compound, theory, remark, thermochemical threshold energy at 0 K [eV]
gas-phase DEA pathway of TiCl4(NH3) with TiCl4⁻ as the ionic fragment and NH3 as the neutral fragment, CCSD(T)//ωB97X-D3(BJ), not checked against measurements; some of this molecule's thresholds have a large triples correction, -2.07